First-principles data

Q: What does optB88-vdW//rev-vdW-DF2 give for the surface reaction (CH3)3CNH2_ads → (CH3)3CNH_ads + H_ads on Mo(110) with 5.3 × 10¹⁴ cm⁻² of preadsorbed Br (periodic surface cell of 1.12 square nanometres) (remark: the same calculation in rev-vdW-DF2 missed its lab check on clean surfaces' barriers; the layer rearranges into a higher form than its reference, and a lower one may exist)?
A: The activation energy from the adsorbed reactant is 1.14 eV and the coverage-induced shift of the transition-state energy from its clean-surface value, both relative to the gas phase is 0.72 eV.

Q: What does optB88-vdW on rev-vdW-DF2 geometries give for an ordered monolayer of the carboxylic acid C11H5F17O2 (R-COOH → RCOO* + H*, R = 1H,1H,2H,2H-perfluorodecyl, H* on a surface anion) on clean rutile GeO2(110) slab (surface density 2.24 molecules per nm², 2 in each cell) (remark: this kind of calculation missed its lab check; sensitive to the slab's thickness; such changes were mostly too negative)?
A: The WF shift vs. uncoated substrate (flat-band vacuum-level step) is -1.80 eV.

Task: estimate the transition-state theory on HSE06-D3(BJ)//r2SCAN+rVV10 with a CCSD(T) cluster correction result for the reaction O-SnCl3* + H2O → O-SnCl2(OH)* + HCl (co-reactant's ligand exchange; following O-H* + SnCl4 → O-SnCl3* + HCl; the grafted Sn is bonded to one O of the surface) on (101) face of α-cristobalite (SiO2) bearing 4.9 single silanols (≡Si–OH) per square nanometre (computational cell spanning 1.63 nm^2) (remark: r2SCAN+rVV10 missed its lab check on barriers; the products lie above the transition state).
Answer: common logarithm of the rate coefficient in s⁻¹ for reaction from the adsorbed state at T = 400 °C 5.4

Task: estimate the PBE0-D3(BJ)//ωB97X-D3(BJ) result for the pre-reaction complex of the gas-phase protolysis Ta(CH3O)2Cl3 + CH3OH → Ta(CH3O)3Cl2 + HCl (in the singlet electronic state) (remark: not checked against measurements).
Answer: ΔH(298 K) relative to separated reactants -77.5 kJ mol⁻¹